Calculated properties

When Zn₃Cd₂MgO₆ (C2) is calculated with DFT-LDA (remark: doubtful: it includes the strain energy of another functional's geometry), the formation energy referenced to the P-4m2 phases of MgZnO₂ and CdZnO₂ is 4.494 meV atom⁻¹.